unsupported 8-cation-layer (011) slab cleaved from ferroelectric o-ZrO2 (Pca21), c as the polar axis, uptake of 1 H2O per surface plus transfer of 1 H⁺ from the positive to the negative surface, cell area 38 Å² by PBEsol on r2SCAN+rVV10 geometries (remark: not checked against measurements; the bare film is only metastable) -> cumulative H2O adsorption energy per cell on the initially bare film (negative if energetically favoured) -4.014 eV
vacuum-separated Hf0.5Zr0.5O2 (111) slab containing 5 cation planes and constructed from the nonpolar orthorhombic structure (space group Pbcn), indices in the a, b, c = 4.9, 5.7, 5.2 Å setting, Hf/Zr alternating plane by plane, after adsorption of 4 H2O per side per 48 Å² cell by r2SCAN on r2SCAN+rVV10 geometries (remark: the same calculation in r2SCAN+rVV10 missed its lab check; the bare film is only metastable) -> binding energy per adsorbed H2O relative to the pristine film (negative for favorable binding) -1.307 eV
unsupported (011) thin film of polar orthorhombic HfO2 (space group Pmn21) with a thickness of 5 metal-atom layers, Miller indices referred to the 3.4 × 5.1 × 3.8 Å cell, 1 HF per face per 43 Å² surface cell, face labels follow the polarization of the film as cut by PBEsol on r2SCAN+rVV10 geometries (remark: not checked against measurements; the film left that phase as it relaxed, and what it became depends on the search; rough, as the bare film leaves this phase) -> binding energy per adsorbed HF relative to the pristine film (negative for favorable binding) -2.041 eV